derived from the RPA on formation and cohesion (on PBEsol's orbitals) predicts that YNiAl2 [Cmcm] has a heat of formation per weight by the RPA of 1.262 kJ/g.

derived from the RPA on formation and cohesion (on PBEsol's orbitals) predicts that YVB4 [Cmmm] has a heat of formation per weight by the RPA of 2.389 kJ/g.

derived from the RPA on formation and cohesion (on PBEsol's orbitals) predicts that Ti2Al [P6_3/mmc] has a heat of formation per weight by the RPA of 0.728 kJ/g.

derived from the RPA on formation and cohesion (on PBEsol's orbitals) gives TiVC2 [R-3m] a heat of formation per weight by the RPA of 2.270 kJ/g.

derived from the RPA on formation and cohesion (on PBEsol's orbitals) gives Ni2Al [P2/m] a heat of formation per weight by the RPA of 0.925 kJ/g.

derived from the RPA on formation and cohesion (on PBEsol's orbitals) predicts that B20 NiSi has a heat of formation per weight by the RPA of 0.642 kJ/g.

derived from the RPA on formation and cohesion (on PBEsol's orbitals) predicts that ScZrSi2 [P2_1/m] has a heat of formation per weight by the RPA of 1.747 kJ/g.

derived from the RPA on formation and cohesion (on PBEsol's orbitals) predicts that TiBeSi [Pnma] has a heat of formation per weight by the RPA of 1.852 kJ/g.